Simulation summary

amorphous indium gallium zinc oxide with an atomic ratio of In:Ga:Zn = 3:2:1, O atom (bonded to 3 In and 1 Ga; 2.65 Å from the defect) at an O vacancy holding two H (charge +2; as one H on metal and a hydroxyl; the missing O was bonded to 3 In and 1 Ga; nearest metals In at 2.1 Å, In at 2.2 Å, Ga at 2.4 Å, In at 2.4 Å and Ga at 3.7 Å) by LAK on r²SCAN geometries (remark: such values missed their lab check; a learned potential made the glass; the sign means little, as η is near 1) -> quadrupole coupling C_Q of ¹⁷O 1.83 MHz
non-crystalline In-Ga oxide of metal composition In:Ga = 3:1, O atom (bonded to 2 In and 2 Ga; to 1 In and 2 Ga without the defect; 2.47 Å from the defect) at interstitial H (charge -1; as H on metal; nearest metals Ga at 1.7 Å, In at 2.0 Å, Ga at 2.6 Å, In at 3.6 Å and Ga at 3.7 Å) by r2SCAN meta-GGA (remark: such values missed their lab check; a learned potential made the glass; usually not the lowest form at this charge) -> quadrupole coupling C_Q of ¹⁷O 2.97 MHz, field-gradient asymmetry η 0.64
amorphous indium gallium zinc oxide with an atomic ratio of In:Ga:Zn = 5:1:6, O atom (bonded to 2 In and 2 Zn; 3.46 Å from the defect) at an O vacancy holding one H (charge +1; as H on metal; the missing O was bonded to 1 In and 2 Zn; nearest metals Zn at 1.9 Å, Zn at 2.0 Å, In at 2.3 Å, Zn at 2.8 Å and Zn at 3.1 Å) by LAK on r²SCAN geometries (remark: such values missed their lab check; a learned potential made the glass; includes a lasting rearrangement of the glass) -> quadrupole coupling C_Q of ¹⁷O -3.63 MHz
amorphous indium gallium zinc oxide with an atomic ratio of In:Ga:Zn = 3:1:1, O atom (bonded to 1 In, 1 Ga and 1 Zn; 3.45 Å from the defect) at interstitial H (charge -1; as H on metal; nearest metals Zn at 1.6 Å, In at 2.0 Å, In at 2.7 Å, Ga at 3.1 Å and In at 3.4 Å) by LAK on r²SCAN geometries (remark: such values missed their lab check; a learned potential made the glass; usually not the lowest form at this charge) -> quadrupole coupling C_Q of ¹⁷O 4.91 MHz